Simulation summary

[RPBE//r2SCAN+rVV10] Ag(111) + 4.6 S/nm² (adsorbed on the bare surface), reaction 1/2 S2(g) → S(surface), A = 0.86 nm² per surface cell (remark: r2SCAN+rVV10 missed its lab check; a rebuilt layer, which a real surface needn't reach): average ΔE of reaction over the coverage range from zero to the present coverage = -0.75 eV, average ΔE of reaction over the coverage range from 3.5 per nm² to the present coverage = -0.82 eV
[DFT-PBEsol] hydroxylated α-Al2O3(0001), with 15.3 bridging OH per nm², band of the C-C stretch of CH2 bonded to C and Si (mixed with the C-C stretch of CH3 bonded to C; rock of CH3 bonded to C; the lower in wavenumber of 2 such; one mode per cell) at the reacting site after the step O-H* + Si(nPr)Cl3 → O-Si(nPr)Cl2* + HCl, 1.4 nm² cell (remark: such values missed their lab check in r2SCAN+rVV10; the product may have lower forms): wave number (harmonic) = 886 cm-1
[rev-vdW-DF2] solid Yb2(C5H5)4(NH2)2, molecular crystal, space group I222: mass density = 2.240 g/cc, shortest lattice parameter = 14.084 angstrom, intermediate lattice parameter = 14.176 angstrom, longest cell axis length = 14.223 angstrom, lowest optical phonon frequency at Γ = 18 cm-1
[B3LYP-D4/C-PCM] intermediate in the aqueous cleavage of the Si-O bond of Si(OSiH3)2F-OSiH3 (a cluster model of SiO2) by acetic acid, 3 further explicit waters, etchant at 1 mol/L, associative path; at this point: adduct: Si–O distance to the leaving group = 1.653 angstrom
[DFT-HSE06] α-quartz silicon(IV) oxide, B–N complex (B(Si)–N(O)), global-minimum configuration found for each charge state (remark: the supercell may bias an open shell's anisotropy; not checked against measurements): minimum eigenvalue of the elastic dipole tensor P(q = +1), electron chemical potential at the VBM (positive for a defect that expands the host) = -22.6 eV, intermediate principal value of the elastic dipole tensor (positive = expansive) for charge state +1, Fermi level at the VBM = -1.6 eV, largest eigenvalue of the defect force-dipole tensor at charge +1, with the Fermi level at the valence band edge (positive when the defect expands the lattice) = 7.1 eV
[HISS] β-gallium sesquioxide, N–vacancy complex (N(O)–V(O)), first O site 4-coordinate by Ga, mean 2.01 Å, second O site 4-coordinate by Ga, mean 2.01 Å, spin-only moments 1 μB (charge +2) and 0 μB (charge +1), charge +2 in a higher-lying local minimum (remark: the host also self-traps holes; such values missed their lab check): vertical photoluminescence energy for hole capture at charge +1 = 0.14 eV, vertical optical transition energy for hole ionization at q = +2 = 3.48 eV
[DFT-r2SCAN] amorphous indium gallium oxide with an atomic In:Ga ratio of 1:1, O atom (bonded to 3 In and 1 Ga; 3.07 Å from the defect) at an O vacancy (charge 0; the missing O was bonded to 3 In and 1 Ga; nearest metals In at 1.7 Å, Ga at 1.8 Å, In at 2.2 Å, In at 2.6 Å and Ga at 3.0 Å) (remark: not checked against measurements; a learned potential made the glass; with the core hole its sign may differ): initial-state ΔBE(O 1s) vs. the O mean in the defect-free film = -0.18 eV, O 1s BE shift (initial state only, same atom, defective minus pristine) = 0.03 eV
[optB88-vdW//rev-vdW-DF2] NH3(ad) → NH2(ad) + H(ad) on EtCp/Ir(211) (EtCp precoverage 1.6 × 10¹⁴ cm⁻²), lateral cell area: 1.82 nm² (remark: the same calculation in rev-vdW-DF2 missed its lab check on clean surfaces' barriers; any barrier to entering the layer is left out): ETS − E(gas-phase reactant) = -0.20 eV